Simulation summary

crystal & case & functional & remark & result \\
\hline
SiF4 on the bare NiAl(110) surface & intact molecule, surface coverage 1.08 nm^-2 & r2SCAN+rVV10 & partly dissociated, with a bond stretched by over 18% & deformation energy of the surface 0.31 eV; deformation energy of the adsorbate 5.27 eV; interaction energy of the deformed adsorbate and surface -6.18 eV; nonlocal dispersion term of the adsorption energy -0.30 eV; zero-point energy change on adsorption -0.04 eV; highest harmonic wavenumber of the adsorbate 928 cm-1 \\
NF3 adsorbed on amorphous SiO2 with 4.1 OH per nm² & coverage 0.69 per nm², intact & r2SCAN+rVV10 & one small patch, and a learned potential made the glass; the surface is metastable, as it has a lower form; at best metastable, as a reacted form is lower in r2SCAN+rVV10 & deformation energy of the surface 0.00 eV; deformation energy of the adsorbate 0.00 eV; interaction energy of the deformed adsorbate and surface -0.38 eV; nonlocal dispersion term of the adsorption energy -0.26 eV; zero-point energy change on adsorption 0.02 eV; highest harmonic wavenumber of the adsorbate 1038 cm-1 \\
HNMe2 adsorbed on Ru(0001), with a quarter layer of O in hcp hollows (2×2) & intact molecule, surface coverage 0.99 nm^-2 & r2SCAN+rVV10 & - & deformation energy of the surface 0.09 eV; deformation energy of the adsorbate 0.06 eV; interaction energy of the deformed adsorbate and surface -1.82 eV; nonlocal dispersion term of the adsorption energy -0.42 eV \\
MgCp2 adsorbed on bare CoSi2(111), ending in a Si-Co-Si trilayer & intact molecule, surface coverage 0.91 nm^-2 & r2SCAN+rVV10 & partly dissociated, with a bond stretched by over 18% & deformation energy of the surface 0.34 eV; deformation energy of the adsorbate 3.52 eV; interaction energy of the deformed adsorbate and surface -5.24 eV; nonlocal dispersion term of the adsorption energy -0.77 eV \\